Simulation summary

Mn at the Ir/TiN coincidence phase boundary with (111) planes facing each other and N-terminated TiN, 1.02 nm² of interface per solute atom, surface cell ratio 16:13, relative rotation 13.9°, residual TiN strain 0.8% / 0.8% | GGA-PBEsol (remark: the same calculation in r2SCAN missed its lab check; an idealized interface, with no sites tried inside the TiN) | ΔW$_{sep}$ per solute atom (Rice-Wang), solute on the Ir fracture surface, negative for embrittlement: -0.45 eV
gaseous Ni(CO)2, name: dicarbonylnickel | r²SCAN-D4//ωB97X-D3(BJ) (remark: the double hybrid and the other functionals disagree) | EA_adiab: 0.78 eV
Co$_{65}$W$_{35}$ in the amorphous state, melt-and-quench model, FM starting guess for the moments | LDA on PBEsol geometries (remark: not fully relaxed; a learned potential made the glass) | average atomic moment magnitude: 0.08 μ_B | largest magnitude of a site magnetic moment: 1.15 μ_B
WOCl$_{4}$_ad on the Si-terminated (112) facet of tetragonal WSi$_{2}$ in the presence of 14.5 preadsorbed silicon atoms per nm², surface cell area 1.24 nm² | rev-vdW-DF2 (remark: this method missed its lab check on clean surfaces; the surface itself rearranges; the layer rearranges into a lower form than its reference; the search may have missed a lower arrangement of the layer) | adsorption energy ΔE$_{ads}$ (exothermic negative): -1.93 eV
RhSi in Pnma, #62, Mn incorporated on the Si sublattice (Mn$_{\mathrm{Si}}$) | r²SCAN | partial charge on manganese from Bader analysis: 0.83 e | magnetic moment on the Mn atom: 3.97 μ_B | relaxation volume ΔV$_{rel}$: 3.8 Å3 | minimum Mn-Rh distance: 2.52 Å | minimum Mn-Si distance: 2.65 Å
2×1-reconstructed Ge(100) with each dimer atom terminated by one H, reaction Ge-H* + AlMe3 → Ge-Me* + AlHMe2 (ligand's swap with surface hydrogen), 1.28 nm² surface cell | r²SCAN+rVV10 | product-state bond length of the newly formed Ge–C bond: 1.97 Å
bilayer of ZrSSe (Se-Zr-S from the bottom) on ZrS$_{2}$ in AbC BaC stacking, site letters run upward, cations lowercase and anions uppercase, layers constrained to equal in-plane lattice constants | r²SCAN+rVV10 (remark: not checked against measurements) | energy measured from that of the AbC AcB stacking sequence: 2.06 meV per unit cell | vertical separation between the closest atomic planes of neighboring layers: 3.121 Å | potential step (top vacuum minus bottom vacuum): 1.6 mV | wavenumber of the rigid-layer shear mode: 15.5 1/cm | interlayer breathing frequency ω$_{LB}$ in the rigid-layer model: 35.9 1/cm | net number of electrons transferred per unit area from the lower layer to the upper layer: 0.89 ×10¹² cm⁻²
wurtzite GaN in P6$_{3}$mc, #186, Al–Mn defect pair (Al$_{\mathrm{Ga}}$–Mn$_{\mathrm{Ga}}$), charge -1, spin 5/2, about C1 symmetry, nucleus: Ga with 4 N at 1.91 to 1.96 Å, 3.19 Å from the atom with the most spin | HSE | ⁶⁹Ga quadrupolar coupling constant C$_{Q}$: -10.4 MHz | electric field gradient asymmetry parameter: 0.04 | local spin population from Voronoi analysis: 0.007 electrons | s-projected spin magnetization within the atom's PAW sphere: 0.002 electrons | spin-up minus spin-down p occupation in the atom's PAW sphere: 0.002 electrons | d-projected spin magnetization within the atom's PAW sphere: 0.002 electrons